Calculated properties

Q: What does r²SCAN+rVV10 give for aniline adsorbed on aminated monoclinic HfO2(001), with 3.8 bridging NH2 and 3.8 bridging OH per nm² (coverage 0.95 per nm², intact) (remark: the surface is metastable, as it has a lower form)?
A: The deformation energy of the substrate is 0.22 eV, the energy cost of distorting the adsorbate from its free geometry to its adsorbed geometry is 0.05 eV, the interaction energy of the strained adsorbate and surface in the distortion/interaction analysis is -1.28 eV and the adsorption energy contribution from nonlocal vdW correlation is -0.43 eV.

Task: estimate the r²SCAN+rVV10 result for WCl6 adsorbed on α-cristobalite SiO2(101) with 4.9 single silanols per nm² (coverage 0.61 per nm², intact).
Answer: deformation energy of the substrate 0.05 eV, energy cost of distorting the adsorbate from its free geometry to its adsorbed geometry 0.02 eV, interaction energy of the strained adsorbate and surface in the distortion/interaction analysis -0.58 eV and adsorption energy contribution from nonlocal vdW correlation -0.35 eV

Q: What does r²SCAN+rVV10 give for Ti(NMe2)4 adsorbed on θ-TaN(0001), with a full layer of NH in the places of the next N (adsorbed without dissociation, 1.12/nm²) (remark: an idealized termination)?
A: The deformation energy of the substrate is 0.02 eV, the energy cost of distorting the adsorbate from its free geometry to its adsorbed geometry is 0.08 eV, the interaction energy of the strained adsorbate and surface in the distortion/interaction analysis is -0.92 eV and the adsorption energy contribution from nonlocal vdW correlation is -0.75 eV.

Task: estimate the r²SCAN+rVV10 result for OH adsorbed on the clean p(2×2) Si0.5Ge0.5(100) surface with buckled dimers (adsorbed without dissociation, 0.82/nm²) (remark: one random arrangement of the alloy).
Answer: deformation energy of the substrate 0.66 eV, energy cost of distorting the adsorbate from its free geometry to its adsorbed geometry 0.00 eV, interaction energy of the strained adsorbate and surface in the distortion/interaction analysis -5.04 eV, adsorption energy contribution from nonlocal vdW correlation -0.07 eV, adsorption-induced change in zero-point energy 0.14 eV and highest harmonic wavenumber of the adsorbate 3806 cm⁻¹

Q: What does r²SCAN+rVV10 give for NH3 adsorbed on the clean Ni(100) surface (adsorbed without dissociation, 1.04/nm²)?
A: The deformation energy of the substrate is 0.11 eV, the energy cost of distorting the adsorbate from its free geometry to its adsorbed geometry is 0.01 eV, the interaction energy of the strained adsorbate and surface in the distortion/interaction analysis is -1.39 eV, the adsorption energy contribution from nonlocal vdW correlation is -0.16 eV, the adsorption-induced change in zero-point energy is 0.10 eV and the highest harmonic wavenumber of the adsorbate is 3535 cm⁻¹.

Task: estimate the r²SCAN+rVV10 result for ZnMe2 adsorbed on Si(100)-(2×1), with one H on each dimer atom (adsorbed without dissociation, 0.85/nm²) (remark: at best metastable, as a reacted form is lower in r2SCAN+rVV10).
Answer: deformation energy of the substrate 0.01 eV, energy cost of distorting the adsorbate from its free geometry to its adsorbed geometry 0.00 eV, interaction energy of the strained adsorbate and surface in the distortion/interaction analysis -0.40 eV and adsorption energy contribution from nonlocal vdW correlation -0.26 eV

Task: estimate the r²SCAN+rVV10 result for SiH2Cl2 adsorbed on Ge(100)-(2×1), with one OH and one H on each dimer, and every OH on the same side of the row (coverage 0.78 per nm², intact) (remark: at best metastable, as a reacted form is lower in r2SCAN+rVV10).
Answer: deformation energy of the substrate 0.22 eV, energy cost of distorting the adsorbate from its free geometry to its adsorbed geometry 0.75 eV, interaction energy of the strained adsorbate and surface in the distortion/interaction analysis -1.54 eV, adsorption energy contribution from nonlocal vdW correlation -0.30 eV, adsorption-induced change in zero-point energy 0.04 eV and highest harmonic wavenumber of the adsorbate 2267 cm⁻¹

Q: What does r²SCAN+rVV10 give for thiophene adsorbed on bare Co(0001) (coverage 1.19 per nm², intact) (remark: at best metastable, as a reacted form is lower in r2SCAN+rVV10)?
A: The deformation energy of the substrate is 0.22 eV, the energy cost of distorting the adsorbate from its free geometry to its adsorbed geometry is 1.26 eV, the interaction energy of the strained adsorbate and surface in the distortion/interaction analysis is -3.25 eV and the adsorption energy contribution from nonlocal vdW correlation is -0.61 eV.

Q: What does r²SCAN+rVV10 give for acetylacetone (enol) adsorbed on a free monolayer of MoS2, with one top S in 16 missing (adsorbed without dissociation, 0.72/nm²)?
A: The deformation energy of the substrate is 0.00 eV, the energy cost of distorting the adsorbate from its free geometry to its adsorbed geometry is 0.00 eV, the interaction energy of the strained adsorbate and surface in the distortion/interaction analysis is -0.55 eV and the adsorption energy contribution from nonlocal vdW correlation is -0.38 eV.

Q: What does r²SCAN+rVV10 give for pyridine adsorbed on hydroxylated α-Al2O3(0001), with 15.3 bridging OH per nm² (adsorbed without dissociation, 0.73/nm²)?
A: The deformation energy of the substrate is 0.05 eV, the energy cost of distorting the adsorbate from its free geometry to its adsorbed geometry is 0.01 eV, the interaction energy of the strained adsorbate and surface in the distortion/interaction analysis is -0.69 eV and the adsorption energy contribution from nonlocal vdW correlation is -0.31 eV.

Task: estimate the r²SCAN+rVV10 result for N2 adsorbed on the clean W(110) surface (adsorbed without dissociation, 0.88/nm²).
Answer: deformation energy of the substrate 0.16 eV, energy cost of distorting the adsorbate from its free geometry to its adsorbed geometry 2.59 eV, interaction energy of the strained adsorbate and surface in the distortion/interaction analysis -4.73 eV, adsorption energy contribution from nonlocal vdW correlation -0.24 eV, adsorption-induced change in zero-point energy 0.02 eV and highest harmonic wavenumber of the adsorbate 1092 cm⁻¹

Task: estimate the r²SCAN+rVV10 result for SiCl4 on a GaN(0001) slab with 75% as many F as top Ga atoms (adsorbed without dissociation, 0.95/nm²) (remark: partly dissociated, with a bond stretched by over 18%; the slab has an unscreened polarization field; at best metastable, as a reacted form is lower in r2SCAN+rVV10; a bond of the surface opens).
Answer: deformation energy of the substrate 2.91 eV, energy cost of distorting the adsorbate from its free geometry to its adsorbed geometry 3.00 eV, interaction energy of the strained adsorbate and surface in the distortion/interaction analysis -7.04 eV, adsorption energy contribution from nonlocal vdW correlation -0.54 eV, adsorption-induced change in zero-point energy 0.04 eV and highest harmonic wavenumber of the adsorbate 767 cm⁻¹